1. MgSc2ZrTe6 [P-31m], element: Te: r²SCAN+rVV10 Te vacancy formation energy E_vac at the surface 3.15 eV
2. Lu2Ni2O7 [Fd-3m]: DFT (r2SCAN) net magnetization 0.0 Bohr magnetons per atom
3. CdSiN2 [Pna21], (210) surface: DFT (r2SCAN) specific surface energy 1.8 J/m²
4. orthorhombic RhZnAl₂(110) [Cmme]: DFT (r2SCAN) electron work function 4.4 eV
5. orthorhombic MgZnO₂(012) [Pmmn]: DFT (r2SCAN) specific surface energy 0.9 J/m²
6. ReTe3 [I4mm], (101) surface: r²SCAN+rVV10 specific surface energy 0.1 J/m²
7. MnNi2Ag3 [Fd-3m]: DFT (r2SCAN) E_form 0.0 eV/atom
8. monoclinic MgBAsO₅ [P2₁/c]: DD-RSH-CAM with spin-orbit coupling calculated energy gap 7.2 eV